First-principles data

Mn-Cd-Ga compound Mn2Cd5Ga [Pbam], keeping the Mn2Zn5Ga lattice | PET-OMat-S (machine-learned potential) | GH: 71.02 GPa | VRH Young's modulus: 197.1 GPa | Poisson's ratio (Voigt–Reuss–Hill average): 0.387 | longitudinal wave speed cL in a polycrystal: 5.884 km/s | aggregate shear-wave velocity VS: 2.523 km/s | θD^el: 353.9 K
Ca8Pd [Fm-3m] | HSE06 | GH: 10.42 GPa | VRH Young's modulus: 26.44 GPa | elastic stiffness constant C11: 28.06 GPa | elastic stiffness constant C12: 14.51 GPa | elastic stiffness constant C44: 13.91 GPa